Simulation summary

| Crystal | Symmetry | Case | Method | Magnetic moment [μB per atom] |
|---|---|---|---|---|
| RuTiSr₃O₇ | I4mm, tetragonal | (110) in-plane biaxial strain of -4.5% | r2SCAN+rVV10 | 0.17 |
| Pd₂Pt₂Ru₃Mn | Pmmm, orthorhombic | at the lattice parameters of MnFe₃Pt₂Pd₂ | DFT (PBEsol) | 0.15 |